r2SCAN gives HfZr5RuS (P1) an average Hf nearest-neighbor distance of 2.427 Å.